{"compound": "Fe3Mo5N8", "space_group": "#12", "method": "r²SCAN", "Bader volume averaged over Fe sites [Å³]": 9.0, "Bader volume averaged over Mo sites [Å³]": 10.6, "Bader volume averaged over N sites [Å³]": 9.6}
{"compound": "CsTi(SO4)2", "space_group": "#2", "method": "r2SCAN+U", "Bader volume averaged over Cs sites [Å³]": 36.1, "Bader volume averaged over Ti sites [Å³]": 8.2, "Bader volume averaged over S sites [Å³]": 3.5, "Bader volume averaged over O sites [Å³]": 16.2}
{"compound": "Sr2GdCu2RuO8 (Ru-1212)", "space_group": "#127", "method": "r2SCAN+U", "Bader volume averaged over Sr sites [Å³]": 16.1, "Bader volume averaged over Gd sites [Å³]": 13.5, "Bader volume averaged over Cu sites [Å³]": 9.3, "Bader volume averaged over Ru sites [Å³]": 9.8, "Bader volume averaged over O sites [Å³]": 12.0}
{"compound": "Tm2S3 (thulium(III) sulfide)", "space_group": "#167", "method": "r²SCAN", "Bader volume averaged over Tm sites [Å³]": 14.6, "Bader volume averaged over S sites [Å³]": 30.5}
{"compound": "Sc4CPSe2", "space_group": "#10", "method": "r²SCAN", "Bader volume averaged over Sc sites [Å³]": 10.5, "Bader volume averaged over C sites [Å³]": 20.1, "Bader volume averaged over P sites [Å³]": 26.0, "Bader volume averaged over Se sites [Å³]": 28.0}
{"compound": "KPtF6", "space_group": "R-3", "method": "r²SCAN", "Bader volume averaged over K sites [Å³]": 19.0, "Bader volume averaged over Pt sites [Å³]": 11.1, "Bader volume averaged over F sites [Å³]": 14.1}
{"compound": "TlBiS2", "space_group": "R-3m", "method": "r2SCAN+rVV10", "Bader volume averaged over Tl sites [Å³]": 29.4, "Bader volume averaged over Bi sites [Å³]": 22.1, "Bader volume averaged over S sites [Å³]": 27.8}
{"compound": "Y6Ge2SiSe3", "space_group": "#12", "method": "r2SCAN+rVV10", "Bader volume averaged over Y sites [Å³]": 16.0, "Bader volume averaged over Ge sites [Å³]": 34.0, "Bader volume averaged over Si sites [Å³]": 33.9, "Bader volume averaged over Se sites [Å³]": 32.9}
{"compound": "In3SnI5", "space_group": "#14", "method": "r2SCAN+rVV10", "Bader volume averaged over In sites [Å³]": 29.0, "Bader volume averaged over Sn sites [Å³]": 26.2, "Bader volume averaged over I sites [Å³]": 44.6}
{"compound": "K2NiF4-type Ba2RuO4", "space_group": "I4/mmm", "method": "r²SCAN", "Bader volume averaged over Ba sites [Å³]": 22.6, "Bader volume averaged over Ru sites [Å³]": 10.5, "Bader volume averaged over O sites [Å³]": 12.8}
{"compound": "La2NiP2", "space_group": "#194", "method": "r²SCAN", "Bader volume averaged over La sites [Å³]": 21.5, "Bader volume averaged over Ni sites [Å³]": 15.5, "Bader volume averaged over P sites [Å³]": 26.9}
{"compound": "Ca2NbN3", "space_group": "#15", "method": "r²SCAN", "Bader volume averaged over Ca sites [Å³]": 11.7, "Bader volume averaged over Nb sites [Å³]": 11.3, "Bader volume averaged over N sites [Å³]": 15.8}
{"compound": "SrNi2(AsO4)2·2H2O", "space_group": "C2/m", "method": "r2SCAN+U", "Bader volume averaged over Sr sites [Å³]": 17.3, "Bader volume averaged over Ni sites [Å³]": 8.8, "Bader volume averaged over H sites [Å³]": 1.5, "Bader volume averaged over As sites [Å³]": 7.6, "Bader volume averaged over O sites [Å³]": 13.9}
{"compound": "Sr7SnN6", "space_group": "Pbcn", "method": "r²SCAN", "Bader volume averaged over Sr sites [Å³]": 19.1, "Bader volume averaged over Sn sites [Å³]": 15.1, "Bader volume averaged over N sites [Å³]": 21.1}
{"compound": "Cu2SiTe3", "space_group": "#43", "method": "r2SCAN+rVV10", "Bader volume averaged over Cu sites [Å³]": 16.6, "Bader volume averaged over Si sites [Å³]": 17.7, "Bader volume averaged over Te sites [Å³]": 34.2}
{"compound": "SrRhAl4Si2", "space_group": "#123", "method": "r²SCAN", "Bader volume averaged over Sr sites [Å³]": 17.8, "Bader volume averaged over Rh sites [Å³]": 37.1, "Bader volume averaged over Al sites [Å³]": 8.4, "Bader volume averaged over Si sites [Å³]": 29.2}